C substituting for Si at the C-core 90° basal Shockley partial dislocation in CSi (space group P6_3mc, No. 186) (4H polytype, Burgers vector 1/3⟨1-100⟩, line along ⟨11-20⟩, glide plane (0001), core structure: glide set, with the single-period reconstruction, one defect per 12.3 Å of line) was studied in HSE06 on r2SCAN geometries (remark: the same calculation in r2SCAN missed its lab check in Si), where its binding energy to the dislocation (positive if they attract, charge 0) equals 1.02 eV.

Within HSE06 on r2SCAN geometries, interstitial Pt at the perfect 60° dislocation in Si (space group Fd-3m) (Burgers vector 1/2⟨110⟩, line along ⟨110⟩, glide plane (111), core structure: glide set, with a 5/7 ring and its core atoms paired along the line, one defect per 15.4 Å of line) (remark: the same calculation in r2SCAN missed its lab check) is found to have a binding energy to the dislocation (positive if they attract, Fermi level 0.23 eV above the valence band) of 1.42 eV and a binding energy to the dislocation (positive if they attract, Fermi level 0.73 eV above the valence band) of 1.42 eV.

Within DFT-r2SCAN, cadmium on the gallium sublattice at the Ga-core 30° Shockley partial dislocation in AsGa (space group F-43m, No. 216) (Burgers vector 1/6⟨112⟩, line along ⟨110⟩, glide plane (111), core structure: glide set, with its core atoms paired along the line, one defect per 16.0 Å of line) (remark: this method missed its lab check in Si; includes the potential of a charged line, which depends on the cell) is found to have a binding energy to the dislocation (positive if they attract, Fermi level at mid-gap, charge +1 at the core and -1 in the bulk) of 0.29 eV and a binding energy to the dislocation (positive if they attract, charge -1) of 0.22 eV.

Substitutional Ge on the Au site at the 1/2⟨110⟩ 60° dislocation in Au (space group Fm-3m, No. 225) (b = 1/2⟨110⟩, line direction ⟨110⟩, slip plane (111), defect spacing of 8.7 Å along the line) was studied in DFT-PBEsol (remark: the same calculation in r2SCAN missed its lab check in other metals), where its binding energy to the dislocation (positive if they attract) equals 0.16 eV.

Within HSE06 on r2SCAN geometries, Pb on Ge's site at the 90° Shockley partial in Ge (space group Fd-3m) (Burgers vector 1/6⟨112⟩, line along ⟨110⟩, glide plane (111), core structure: glide set, with the double-period reconstruction, one defect per 16.1 Å of line) (remark: the same calculation in r2SCAN missed its lab check in Si; an electronic state is unsure) is found to have a binding energy to the dislocation (positive if they attract, Fermi level 0.04 eV above the valence band) of 0.49 eV and a binding energy to the dislocation (positive if they attract, Fermi level 0.61 eV above the valence band) of 0.49 eV.

Within DFT-r2SCAN, Mg interstitial at an a-type TED in GaN (space group P6_3mc, No. 186) (Burgers vector 1/3⟨11-20⟩, line along [0001], glide plane (1-100), core structure: 8 ring, one defect per 10.4 Å of line) (remark: this method missed its lab check in Si; the clean core has a lower form, which was corrected for; the core shifts or is rebuilt, so it depends on the defects' spacing) is found to have a binding energy to the dislocation (positive if they attract, Fermi level at mid-gap, charge +1 at the core and +2 in the bulk) of 4.04 eV.

Within DFT-r2SCAN, Sb on Al's site at the Sb core of the 30° Shockley partial in AlSb (space group F-43m) (Burgers vector 1/6⟨112⟩, line along ⟨110⟩, glide plane (111), core structure: glide set, with its core atoms paired along the line, one defect per 17.5 Å of line) (remark: this method missed its lab check in Si) is found to have a binding energy to the dislocation (positive if they attract, charge 0) of 0.81 eV.

Interstitial Li atom at the P-type core of a perfect 60-degree dislocation in GaP (space group F-43m, No. 216) (Burgers vector 1/2⟨110⟩, line along ⟨110⟩, glide plane (111), core structure: glide set, with a 5/7 ring and a single period, one defect per 15.4 Å of line) was studied in DFT-r2SCAN (remark: this method missed its lab check in Si; includes the potential of a charged line, which depends on the cell), where its binding energy to the dislocation (positive if they attract, charge +1) equals 0.78 eV.

Within HSE06 on r2SCAN geometries, carbon on the phosphorus sublattice at the P-core 90° Shockley partial dislocation in InP (space group F-43m, No. 216) (Burgers vector 1/6⟨112⟩, line along ⟨110⟩, glide plane (111), core structure: glide set, with the double-period reconstruction, one defect per 16.7 Å of line) (remark: the same calculation in r2SCAN missed its lab check in Si; includes the potential of a charged line, which depends on the cell) is found to have a binding energy to the dislocation (positive if they attract, charge -1) of 0.63 eV.

Co_W at a ⟨100⟩-type edge dislocation in W (space group Im-3m, No. 229) (dislocation with b = ⟨100⟩ lying along ⟨011⟩ in the (011) slip plane, defect–image distance 8.9 Å along the line) was studied in r2SCAN on PBEsol geometries (remark: this method missed its lab check), where its binding energy to the dislocation (positive if they attract) equals 2.11 eV.

Within RPBE on PBEsol geometries, Si_Ta at a ⟨100⟩-type edge dislocation in Ta (space group Im-3m, No. 229) (dislocation with b = ⟨100⟩ lying along ⟨011⟩ in the (011) slip plane, defect–image distance 9.3 Å along the line) (remark: the same calculation in r2SCAN missed its lab check) is found to have a binding energy to the dislocation (positive if they attract) of 2.20 eV.